formula & space group & experiment & theory & result \\
\hline
NaSr$_{3}$CdAsS$_{3}$ & R3m & - & r²SCAN & density 3.98 g/cm3; E$_{hull}$ (compound itself excluded from the hull) 42 meV/atom; cohesion energy 3.91 eV/atom \\
GeNb$_{3}$S$_{6}$ & P6$_{3}$/mcm & GeNb3S6 (2H-NbS2 superstructure, hexagonal): density = 4.64 g/cm³ (calculated from lattice parameters, X-ray) & r2SCAN+rVV10 & density 4.63 g/cm3; E$_{hull}$ (compound itself excluded from the hull) -12 meV/atom; cohesion energy 5.42 eV/atom; DOS at E$_{F}$ 0.29 per eV per atom \\
TiNi$_{4}$Al$_{3}$ & R$\bar{3}$m & - & r²SCAN & density 6.22 g/cm3; E$_{hull}$ (compound itself excluded from the hull) 19 meV/atom; cohesion energy 4.90 eV/atom; DOS at E$_{F}$ 0.53 per eV per atom \\
Hf$_{2}$Ge$_{2}$SbTe & P4mm & - & r²SCAN & density 9.90 g/cm3; E$_{hull}$ (compound itself excluded from the hull) 29 meV/atom; cohesion energy 4.83 eV/atom; DOS at E$_{F}$ 0.31 per eV per atom \\